First-principles data

BeCdZn2P4 in P21, (001) surface by DFT-r2SCAN => ionization energy 4.7 eV